Simulation summary

Calculations on Zn5S4Te [I-4m2] with DFT-PBE yield a calculated band gap of 1.19 eV.

With PBE0@PBE, we obtain for MoSeTe [P3m1] (-0.75% biaxial strain in the (0001) plane) a calculated band gap of 1.42 eV.

Calculations on orthorhombic PtPd5GeSi2 [Amm2, orthorhombic] with BLYP yield a calculated band gap of 0.00 eV.

With HSE06@PBE, we obtain for monoclinic SnSiO4 [P21/c, monoclinic] (at 8 GPa) a calculated band gap of 4.35 eV.

With PBE+rVV10L, we obtain for 4H-SiC [P63mc] (+1.6% biaxial strain in the (11-20) plane, other dimensions held) a calculated band gap of 2.03 eV. In experiments on unstrained SiC (4H, P63mc), the band gap is 3.26 eV (indirect).

Calculations on trigonal ZnCdTe2 [P3m1, trigonal] (at 1.5 GPa) with DFT-PBE yield a calculated band gap of 0.91 eV.

With HSE06@PBE, we obtain for a 2D slab of GeSb2Se2Te2 (-1% uniaxial strain in its plane, at right angles to a shortest lattice vector) a calculated band gap of 0.88 eV.

Calculations on a sheet of CdCl2 with PBE+SOC yield a calculated band gap of 3.86 eV.

Calculations on trigonal Cd4Se3Te [P3m1, trigonal] (-1.5% uniaxial strain along [0001]) with DFT-HSE06 yield a calculated band gap of 1.04 eV.

Calculations on MnHfF6 [Fm-3m] with DFT (LDA) yield a calculated band gap of 2.57 eV.

With DFT-PBEsol, we obtain for tetragonal NbZrHfGeO8 [I-4, tetragonal] a calculated band gap of 0.00 eV.

Calculations on MgGe2SnTe5 [P3m1] (-0.5% uniaxial strain along [0001]) with rev-vdW-DF2 yield a calculated band gap of 0.00 eV.